α-cristobalite SiO$_2$(101) surface with a single-silanol density of 4.9 nm⁻², reaction O-InEt2* + O3 → O-InEt(OOOEt)* (oxidant's insertion; following O-H* + InEt3 → O-InEt2* + C2H6; the grafted In is bonded to one O and one OH of the surface), surface supercell of 1.63 nm² / RPBE//r2SCAN+rVV10 (remark: not checked against measurements; its electronic state is in doubt; one determinant describes ozone poorly) / E$_{TS}$ relative to separated reactants -0.26 eV / reverse barrier 1.95 eV
TaN (tantalum mononitride) (space group P$\bar{6}$m2), Os dissolved, rich limits from the elemental reference phases or the onset of spontaneous vacancy formation, neglecting secondary compound phases / optB86b-vdW on r2SCAN geometries (remark: not checked against measurements) / Q$_{int}$ (equilibrium, Ta-rich, from the most stable site) 9.72 eV / Q$_{int}$ (equilibrium, N-rich, from the most stable site) 12.39 eV
hydroxylated α-Al$_2$O$_3$(0001) (15.3 bridging OH/nm²), band of the O-H stretch of hydrogen-bonded OH bonded to two Al (2 modes per cell) at the reacting site before the step O-H* + (O)2MoF4* → (O)3MoF3* + HF (earlier: MoF6 binds at O-H and loses F as HF, then the grafted group loses F as HF to another O-H), simulation cell of 1.4 nm² / DFT (PBEsol) (remark: not checked against measurements; rough, from few k-points) / IR intensity per cell summed over both in-plane directions 1000 km/mol
Al(CH$_3$)$_3$ on Cl-precovered Ru(0001) (5.9 Cl/nm²), A = 1.02 nm² / rev-vdW-DF2 (remark: this method missed its lab check on clean surfaces; an adsorbed state may be short-lived) / change in adsorption energy relative to the clean surface (positive = weaker binding) 0.64 eV
rutile SnO2 (space group P42/mnm), Cr on Sn's site, charge +1, spin 1/2, about D2h symmetry, nucleus: Cr with 6 O at 1.89 to 1.90 Å, part of the defect and with the most spin / DD-PBE0 on HSE06 geometries (remark: the ground state is unsure) / net unpaired spin inside the atomic Voronoi polyhedron 1.307 electrons
a-In-Ga-O (cation ratio In:Ga = 1:5), Ga atom (bonded to 5 O; 3.90 Å from the defect) at an O vacancy with one H 2.2 Å away (charge -1; as H on metal; the missing O was bonded to 3 Ga; the metals nearest to the vacant site are Ga at 1.5 Å, Ga at 1.6 Å, Ga at 2.2 Å, In at 3.2 Å and Ga at 3.4 Å) / HSE06 on r2SCAN geometries (remark: such values missed their lab check; a learned potential made the glass; metals trap two of the electrons, and in HSE06 such forms are almost never as stable as charge +1) / ⁷¹Ga NMR quadrupolar coupling parameter C_Q -17.1 MHz
Hf(cyclo[CCHCHCHCH])(NH) adsorbed on Hf/N-terminated HfN(100) / rev-vdW-DF2 (remark: this method missed its lab check) / formation energy ΔE$_f$ with respect to solid hafnium and gaseous CH$_4$, NH$_3$ and H$_2$ 3.35 eV
splitting of surface-bound SiHCl$_3$ into adsorbed SiCl$_3$ and one hydrogen adatom on the silicon-terminated (112) face of tetragonal WSi$_2$ precovered with 14.5 fluorine atoms per square nanometer, A = 1.24 nm² / harmonic transition-state theory on rev-vdW-DF2 (remark: this method missed its lab check on clean surfaces' barriers; the surface itself rearranges; the layer rearranges into a lower form than its reference; the layer has a lower arrangement that the search missed; counts from the reactant's rearranged layer; may include a further rebuilding of the surface; the barrier may be too low, as DFT didn't follow the whole path; may be too fast, as any rise to the separated fragments isn't counted) / log10 k$_{fwd}$ (s⁻¹) at 200 °C -4.9 / log10 k$_{fwd}$ (s⁻¹) at 300 °C -1.8 / log10 k$_{fwd}$ (s⁻¹) at 400 °C 0.4
amorphous In-Ga-Zn oxide (In:Ga:Zn = 10:1:1), In atom (bonded to 6 O and 1 H; to 6 O without the defect; 1.92 Å from the defect) at interstitial H (charge -1; as H on metal; nearest metals Zn at 1.8 Å, In at 1.9 Å, In at 2.9 Å, In at 3.3 Å and In at 3.4 Å) / r2SCAN meta-GGA (remark: such values missed their lab check, which had only other elements; a learned potential made the glass; the structure isn't a minimum in HSE06; usually not the lowest form at this charge) / indium-115 quadrupolar coupling C_Q 176 MHz / asymmetry η$_Q$ of the quadrupole coupling tensor 0.83
NO on Cp-precovered Rh(111) (1.9 Cp/nm²), A = 1.57 nm² / optB88-vdW//rev-vdW-DF2 (remark: the same calculation in rev-vdW-DF2 missed its lab check on clean surfaces) / adsorption energy (negative values indicate binding) -2.73 eV
one N atom on freestanding graphene with an SW defect, at its landing site / rev-vdW-DF2 on r2SCAN+rVV10 geometries (remark: bonds of the sheet break open) / net spin magnetic moment μ$_s$ 1 μ_B
uncovered amorphous InGaZnO$_4$, band of the Al-C stretch of CH3 bonded to Al (mixed with the motion of the slab's own bonds; one mode per cell) at the reacting site after the step AlMe2* → AlMe* + Me* (earlier: AlMe3 monomer dissociates at its bond to Me), simulation cell of 1.2 nm² / r2SCAN+rVV10 (remark: not checked against measurements; one small patch, and a learned potential made the glass; the product may have lower forms) / surface-normal component of the infrared intensity per cell 0.1 km/mol
wurtzite zinc(II) oxide, lithium–tin defect pair (Li$_{\mathrm{Zn}}$–Sn$_{\mathrm{Zn}}$), lowest formation energy configuration for each q / HSE06 hybrid DFT (remark: not checked against measurements) / change in defect formation energy at -1.5% volumetric strain under hydrostatic deformation, charge state +1, Fermi level at the VBM 97 meV / change in defect formation energy at +1.5% volumetric strain under hydrostatic deformation, charge state +1, Fermi level at the VBM -106 meV / strain-induced shift in formation energy under -2% in-plane biaxial strain on (001), q = +1, E$_F$ = E$_{VBM}$ 297 meV / strain-induced shift in formation energy under +2% in-plane biaxial strain on (001), q = +1, E$_F$ = E$_{VBM}$ -318 meV / formation energy at -1% strain under [100] uniaxial stress relative to the unstrained crystal, charge state +1, energetically most favourable orientation, Fermi level at the valence band maximum 58 meV / formation energy at +1% strain under [100] uniaxial stress relative to the unstrained crystal, charge state +1, energetically most favourable orientation, Fermi level at the valence band maximum -29 meV
chd* → cyclo[CH$_2$CHCHCHCHCH]* + H* on Mo(110) with 3.6 N(CH$_3$)$_2$ nm⁻² preadsorbed, 1.12 nm² cell, chd: 1,3-cyclohexadiene / r2SCAN+rVV10//rev-vdW-DF2 (remark: the same calculation in rev-vdW-DF2 missed its lab check on clean surfaces' barriers; the layer rearranges into a higher form than its reference, and a lower one may exist) / intrinsic activation energy of the surface step, from the adsorbed reactant 0.24 eV / change in apparent activation energy relative to the clean surface, both measured from the gas phase 1.52 eV
Mg-Ti co-doped wurtzite GaN with 8.33% Mg and 8.33% Ti on the cation sites, (0001) film, in-plane biaxial strain +2%, a single quasi-random Ga$_{40}$Mg$_4$Ti$_4$N$_{48}$ configuration, best (lowest) unconstrained path found for reversing P in 48 f.u. / r2SCAN+rVV10 / transition-state volume per cation 23.91 Å^3 / c/a ratio at the transition state 1.582 / theoretical VBM–CBM gap (at the transition state) 2.00 eV
anatase TiO2 (I41/amd) with Ce on 3.12% of the Ti sites (9.1×10²⁰ cm⁻³), periodic array of neutral dopants, at the undoped r2SCAN lattice, no spin-orbit coupling / TASK on r2SCAN geometries (remark: not checked against measurements) / mean energy of the Ce f level in the conduction band (above the valence band edge) 3.45 eV / bottom of the Ce f level in the conduction band (above the valence band edge) 3.16 eV / top of the Ce f level in the conduction band (above the valence band edge) 3.68 eV / filling of the Ce f level in the conduction band 0.0 % / share on Ce of the Ce f level in the conduction band 77 %
inward diffusion of N at the ferromagnetic Ni(111) surface, initial state: most stable subsurface site down to 2.15 Å, final state: most stable site 2.15–4.3 Å deep, moving atom: the most weakly adsorbed of 2 N per cell (4.2 nm⁻²), others remain adsorbed / rev-vdW-DF2 (remark: not checked against measurements; not the effective barrier, as the route passes a lower minimum that would trap the atom) / saddle-point energy relative to the initial site, ZPE not included 1.96 eV
the reactant complex of the gas-phase protolysis MoH2(EtCp)2 + CH3OH → MoH(CH3O)(EtCp)2 + H2, singlet / r2SCAN-D4//ωB97X-D3(BJ) (remark: not checked against measurements) / enthalpy minus the summed enthalpies of the isolated reactants, all at 298 K -30.7 kJ/mol
F interstitial in amorphous Ga-Zn-O (Ga:Zn = 1:1), per-site values, averaged / r2SCAN + transition-state theory (remark: a learned potential made the glass; not checked against measurements; a lower hop is often missed; one hop doesn't show how mobile it is) / log10 Γ for the lowest-barrier hop of F to another site, Γ in s⁻¹, q = -1, 100 °C -0.6 / log10 Γ for the lowest-barrier hop of F to another site, Γ in s⁻¹, q = -1, 250 °C 3.3 / log10 Γ for the lowest-barrier hop of F to another site, Γ in s⁻¹, q = -1, 400 °C 5.4
4H-silicon carbide (space group P6$_3$mc), boron–silicon defect pair (B$_{\mathrm{C}}$–Si$_{\mathrm{C}}$), 4H polytype, charge 0, spin 1/2, on the quasi-cubic site of C and the quasi-cubic site of C, about C1 symmetry, nucleus: Si with 4 C at 1.88 to 1.89 Å, 4.78 Å from the atom with the most spin / HSE06 hybrid DFT (remark: the isotropic part lacks core polarization) / eigenvalue of A(²⁹Si) closest to zero -7.61 MHz / ²⁹Si A-tensor principal component of second-largest magnitude -7.99 MHz / largest-magnitude principal value of the ²⁹Si hyperfine tensor -13.4 MHz
interstitial H near the interface of amorphous HfO2 on amorphous SiO2, 0.8 Å into the amorphous HfO2 from interface 1, bonded to 1 O at charge +1, bonded to 2 Hf at charge -1 / HSE06 hybrid DFT (remark: one site in one model; a metastable level; the H stays a proton, with its electrons on the stack's own atoms; this method missed its lab check) / Fermi level above the amorphous HfO$_2$ VBM at which charge states +1 and 0 have equal formation energy 4.87 eV / E$_c$ − E(+1/0), amorphous HfO$_2$ 0.68 eV / Fermi level above the amorphous SiO$_2$ VBM at which charge states +1 and 0 have equal formation energy 5.69 eV / E$_c$ − E(+1/0), amorphous SiO$_2$ 1.78 eV / Fermi level above the amorphous HfO$_2$ VBM at which charge states 0 and -1 have equal formation energy 2.43 eV / E$_c$ − E(0/-1), amorphous HfO$_2$ 3.12 eV
a free-standing (010) film of 2 cation layers cut from polar orthorhombic (Pca21) HfO2, polar axis c, with 2 H2O taken up on each face per 26 Å² cell / r2SCAN+rVV10 (remark: this method missed its lab check) / surface energy σ (mean of both faces, relative to the crystal and free H2O at 0 K) -0.13 J/m2
a-InGaZnO (In:Ga:Zn = 2:1:3), Zn atom (neighbours O at 1.92, 1.96 and 1.99 Å; H at 1.65 Å; nearest metal Zn at 2.59 Å; 1.65 Å from the defect) at interstitial H (charge -1; as H on metal; nearest metals Zn at 1.6 Å, Zn at 1.7 Å, Ga at 2.5 Å, Zn at 2.5 Å and Ga at 3.0 Å) / HSE06 ΔSCF on r2SCAN geometries (remark: not checked against measurements; a learned potential made the glass; usually not the lowest form at this charge; without the cell's charged background, about 0.2 eV higher per unit of positive charge) / Zn 2p chemical shift in binding energy, referenced to the average of all Zn sites in the defect-free film 0.28 eV
reaction AlH(acac)* → AlH* + acac* on Al/Cu-terminated θ-CuAl2(101), acac: acetylacetonate / r2SCAN+rVV10//rev-vdW-DF2 (remark: the same calculation in rev-vdW-DF2 missed its lab check) / intrinsic activation energy of the surface step, from the adsorbed reactant 1.31 eV
a-InGaZnO (In:Ga:Zn = 3:1:1), O atom (bonded to 4 In; 3.67 Å from the defect) at interstitial H (charge +1; as a hydroxyl; nearest metals Ga at 2.4 Å, In at 2.6 Å, Ga at 2.6 Å, In at 2.9 Å and In at 2.9 Å) / r2SCAN meta-GGA (remark: not checked against measurements; a learned potential made the glass; without the cell's charged background, about 0.2 eV higher per unit of positive charge; with the core hole its sign may differ) / initial-state oxygen 1s core-electron binding energy minus its mean value in the film without defects 0.11 eV / defect-induced initial-state shift in the O 1s binding energy of the same atom 0.12 eV
breaking of the Si-O bond in a cluster model of SiO$_2$, Si(OSiH$_3$)(OH)$_2$-OSiH$_3$, on reaction with OH⁻ in the aqueous phase, 1 M etchant, 4 more waters treated explicitly, associative channel / PBE0-D3(BJ)/SMD//B3LYP-D4 (remark: this method missed its lab check) / complexation free energy at 25 °C (reactant complex minus separated reactants) -23.9 kJ/mol / Gibbs free energy difference ΔG at 25 °C of transition state 1 (Si-O formation accompanied by H transfer) with respect to the sum of the isolated reactants 47.5 kJ/mol / free energy of the adduct intermediate relative to the isolated reactants at 25 °C 6.1 kJ/mol / Gibbs free energy of TS2 (Si–O bond cleavage) relative to the separated reactants at 25 °C 29.7 kJ/mol / Gibbs energy ΔG of the post-reactive complex relative to the reactants at infinite separation (25 °C) -20.8 kJ/mol
m-zirconium oxide, lanthanum–niobium defect pair (La$_{\mathrm{Zr}}$–Nb$_{\mathrm{Zr}}$), charge -1, spin 1/2, about C1 symmetry, nucleus: Zr with 7 O at 2.06 to 2.27 Å, 3.4 Å from the atom with the most spin / PBEsol on HSE06 geometries (remark: hardly checked against measurements for such a metal; the isotropic part lacks core polarization) / ⁹¹Zr anisotropic hyperfine coupling constant b (A∥ = a + 2b) -0.66 MHz
SiH3 adsorbed on Ni-terminated δ-Ni2Si(100) (axes b < a < c) precovered with 13.4 Si per nm², 1.05 nm² cell / rev-vdW-DF2 (remark: the surface itself rearranges) / net QTAIM charge on the adsorbate 0.08 e / adsorption-induced work function change -0.21 eV / upper end of the adsorbate's harmonic vibrational spectrum 2152 cm⁻¹
the reaction H2* + Cl* → HCl* + H* on Si-terminated PtSi(011) (axes b < a < c) precovered with 6.3 Cl per nm², 1.58 nm² cell / harmonic transition-state theory on rev-vdW-DF2 (remark: this method missed its lab check on clean surfaces' barriers; the layer rearranges into a higher form than its reference, and a lower one may exist) / log₁₀(k$_1$/s⁻¹), forward step, per site with θ = 1 for each adsorbed reactant, T = 200 °C 1.7 / log₁₀(k$_1$/s⁻¹), forward step, per site with θ = 1 for each adsorbed reactant, T = 300 °C 3.0 / log₁₀(k$_1$/s⁻¹), forward step, per site with θ = 1 for each adsorbed reactant, T = 400 °C 3.8
the reaction Ir(hfac)* → Ir(CF3C(O)CC(CF3)O)* + H* on Ir(100), hfac: hexafluoroacetylacetonate / harmonic transition-state theory on RPBE//rev-vdW-DF2 / log10 k$_{fwd}$ (s⁻¹) at 200 °C 7.1 / log10 k$_{fwd}$ (s⁻¹) at 300 °C 8.3 / log10 k$_{fwd}$ (s⁻¹) at 400 °C 9.2 / log10(k$_{rev}$/s⁻¹) at 300 °C, per site at unit coverages 2.7
the reaction cyclo[CH2CH2CH2CH2CH2]* → cyclo[CH2CH2CH2CH2CH]* + H* on Al-terminated NiAl(100) / rev-vdW-DF2 (remark: this method missed its lab check) / intrinsic activation energy of the surface step, from the adsorbed reactant 0.81 eV / transition-state level on the energy profile, with the gas-phase reactant as zero 0.41 eV
clean GaN(10$\bar{1}$0) surface, F atom (bonded to Si; one of 2 alike) of intact adsorbed SiF4, adsorbate coverage of 1.01 per nm² / PBEsol ΔSCF on r2SCAN+rVV10 geometries (remark: its lab check passed, but had no case like this; partly dissociated, with a bond stretched by over 18%) / binding energy E$_b$ of the fluorine 1s level with respect to the vacuum level of the surface without adsorbates (calibrated to one measured line) 691.45 eV